Calculated properties

Calculations on InKSe3Si (space group P-1) with r2SCAN+rVV10 yield an avg. Bader vol. (K) of 22.3 Å³, an avg. Bader vol. (In) of 31.4 Å³, an avg. Bader vol. (Si) of 8.4 Å³ and an avg. Bader vol. (Se) of 37.3 Å³. With r2SCAN, we obtain for Pd20Si6Sr3 (space group Fm-3m) an avg. Bader vol. (Sr) of 16.0 Å³, an avg. Bader vol. (Pd) of 18.1 Å³ and an avg. Bader vol. (Si) of 10.3 Å³. Calculations on Ag2Br6NaSc (space group R3) with r2SCAN+rVV10 yield an avg. Bader vol. (Na) of 9.3 Å³, an avg. Bader vol. (Ag) of 20.5 Å³, an avg. Bader vol. (Sc) of 10.4 Å³ and an avg. Bader vol. (Br) of 35.2 Å³. With r2SCAN, we obtain for Pd5HgSe (space group P4/mmm) an avg. Bader vol. (Pd) of 16.5 Å³, an avg. Bader vol. (Hg) of 17.6 Å³ and an avg. Bader vol. (Se) of 15.8 Å³. Calculations on Cu2MnSiSe4 (space group Pmn21) with r2SCAN yield an avg. Bader vol. (Cu) of 15.2 Å³, an avg. Bader vol. (Mn) of 15.2 Å³, an avg. Bader vol. (Si) of 9.2 Å³ and an avg. Bader vol. (Se) of 29.7 Å³. Calculations on C5H8NO3PS (space group P21/c) with r2SCAN+rVV10 yield an avg. Bader vol. (C) of 10.7 Å³, an avg. Bader vol. (H) of 4.2 Å³, an avg. Bader vol. (P) of 4.5 Å³, an avg. Bader vol. (O) of 16.9 Å³, an avg. Bader vol. (N) of 12.8 Å³ and an avg. Bader vol. (S) of 34.3 Å³. Calculations on C16H17IO3 (space group P-1) with r2SCAN+rVV10 yield an avg. Bader vol. (C) of 9.1 Å³, an avg. Bader vol. (H) of 6.6 Å³, an avg. Bader vol. (O) of 15.5 Å³ and an avg. Bader vol. (I) of 45.8 Å³. With r2SCAN, we obtain for Al10Os2Yb (space group Cmcm) an avg. Bader vol. (Yb) of 15.8 Å³, an avg. Bader vol. (Os) of 42.6 Å³ and an avg. Bader vol. (Al) of 10.9 Å³. With r2SCAN, we obtain for HfN4Zr2 (space group Cmcm) an avg. Bader vol. (Hf) of 11.0 Å³, an avg. Bader vol. (Zr) of 10.4 Å³ and an avg. Bader vol. (N) of 13.3 Å³. With r2SCAN, we obtain for Ca2Ga3NiPt4 (space group P-4m2) an avg. Bader vol. (Ca) of 13.2 Å³, an avg. Bader vol. (Ni) of 13.8 Å³, an avg. Bader vol. (Pt) of 24.3 Å³ and an avg. Bader vol. (Ga) of 14.2 Å³. Calculations on Ti2VTe6 (space group C2/m) with r2SCAN+rVV10 yield an avg. Bader vol. (Ti) of 10.8 Å³, an avg. Bader vol. (V) of 11.8 Å³ and an avg. Bader vol. (Te) of 34.7 Å³. Calculations on Sr3B6O11F2 (space group P21) with r2SCAN yield an avg. Bader vol. (Sr) of 17.1 Å³, an avg. Bader vol. (B) of 1.3 Å³, an avg. Bader vol. (O) of 13.5 Å³ and an avg. Bader vol. (F) of 17.6 Å³.